[PBEsol] Σ51 (551)[1-10] symmetric tilt grain boundary in bcc Mo (remark: the same calculation in r2SCAN missed its lab check): grain boundary energy per unit area = 1.749 J/m^2
[HSE06 on r²SCAN geometries] underdense amorphous InGaZnO4 of density 5.24 g/cm³, Zn atom (bonded to 5 O at 2.01 to 2.18 Å), melt-quench model no. 6, without defects (remark: such values missed their lab check; a learned potential made the glass): ⁶⁷Zn C_Q = 17.3 MHz
[r²SCAN+rVV10] borazine adsorbed on bare Cu(111), not dissociated, surface concentration 1.14E14 cm-2: net QTAIM charge of the adsorbate = -0.12 e, adsorption-induced work function change = -1.15 eV
[ωB97M-V//ωB97X-D3(BJ)] the gas-phase dissociative electron attachment e⁻ + SO2Br2 → SO2Br⁻ + Br (remark: not checked against measurements): E_th (thermochemical, 0 K) = -2.43 eV
[r2SCAN] N on O's site in amorphous In-Ga-Zn oxide (In:Ga:Zn = 2:1:3), at an O site originally bonded to Ga at 1.87 Å, Zn at 1.97 Å, Zn at 2.02 Å, Zn at 2.20 Å (remark: a learned potential made the glass; not checked against measurements, and a related check on crystals missed; the RPA puts such levels lower in energy; one site in one model): (-1/+1) defect level below the bottom of the conduction band = 0.57 eV
[optB88-vdW on rev-vdW-DF2 geometries] clean anatase TiO2(101) surface, ordered monolayer of the phosphonic acid C4H11O3P (R-PO(OH)2 → RPO3H* + H*, R = butyl, H* on a surface anion) (remark: this kind of calculation missed its lab check; at one density or more, protons moved, so the layer isn't quite the equation's product): most favourable monolayer density in terms of energy per molecule (of 2.58, 3.45 and 5.17) = 2.58 molecules/nm²
[r2SCAN] non-crystalline In–Ga–Zn oxide with [In]:[Ga]:[Zn] = 1:3:2, O atom (bonded to 2 In and 2 Zn at 1.95 to 2.14 Å), melt-quench model no. 2, without defects (remark: such values missed their lab check; a learned potential made the glass): ¹⁷O C_Q = -2.23 MHz, electric field gradient asymmetry parameter = 0.72
[LDA on r²SCAN geometries] cubic Cu3Pt in Pm-3m, (111) antiphase boundary, fault vector 1/2[1-10] (remark: the same calculation in r2SCAN missed its lab check): planar fault energy = 59.6 mJ/m²
[HSE06-D3//r²SCAN+rVV10] BuNH2 adsorbed on bare α-MoO3(010), not dissociated, surface concentration 0.77E14 cm-2: adsorbate binding energy E_b (more negative = stronger binding) = -0.50 eV
[ωB97M-V/SMD//B3LYP-D4] first intermediate in the aqueous cleavage of the Ge-Si bond of Ge(OSiH3)2(SiH3)-SiH3 (a cluster model of SiGe under its native oxide) by HF2⁻, 3 further explicit waters, etchant at 1 mol/L, associative path; at this point: adduct: Ge(central)–Si(leaving) Wiberg index = 0.93, intrinsic atomic orbital (IAO) charge on the Ge center = 0.85 e, leaving Si atom charge (IAO) = 0.43 e, Ge-F Wiberg bond order (new bond) = 0.20
[transition-state theory on optB88-vdW//r²SCAN+rVV10] amorphous HfO2 with 6.7 OH per nm², reaction [C5H7O2]* + Hf(MeCp)2Me(OMe) → Me* + [C5H7O2]Hf(MeCp)2(OMe)* (Hf(MeCp)2Me(OMe) = methoxo(methyl)bis(methylcyclopentadienyl)hafnium) at a full inhibitor layer of acetylacetone (enol) (bound by Hacac + OH* → C5H7O2* + H2O; 3.3 per nm²), 1.19 nm² cell, gas at 10 Pa (remark: not checked against measurements; a product has no bond to the surface, and might desorb; an unconfirmed saddle; one patch of a glass that a learned potential made; the product can fall back, so it assumes a further step that takes 1 s; with estimated vibrations): log10 of the net rate per site in s⁻¹ at 150 °C, ignoring competing reactions = -18.2, log10 of the net rate per site in s⁻¹ at 250 °C, ignoring competing reactions = -15.8, log10 of the net rate per site in s⁻¹ at 350 °C, ignoring competing reactions = -15.8
[rev-vdW-DF2] (101) surface of α-cristobalite SiO2 with 4.9 Q³ silanols/nm², band of the Mo-N stretch of N bonded to C and Mo (mixed with the rock of CH3 bonded to C; C-N stretch of N bonded to C and Mo; one mode per cell) at the reacting site after the step O-H* + Mo(NtBu)2(NMe2)2 → O-Mo(NtBu)2(NMe2)* + HNMe2, lateral cell size 1.6 nm² (remark: not checked against measurements; the product may have lower forms): surface-normal component of the infrared intensity per cell = 5.3 km/mol